Simulation summary

- ScHfTaO6 (space group P4_2nm), +1.5% uniaxial strain along [100]: DFT-r2SCAN low-frequency dielectric constant 31.2